Hf1 Mo1 O8 Ti2 [No. 65] / HSE06 / total magnetic moment per atom 0.17 μB per atom
Cu1 Gd1 Sn1 [No. 186] / PBEsol / total magnetic moment per atom 2.37 μB per atom
La2Ru3Fe3Si4 [P2/m] / vdW-DF-cx / total magnetic moment per atom 0.33 μB per atom
lithium niobate-type ferrous titanate / PBEsol / total magnetic moment per atom 0.00 μB per atom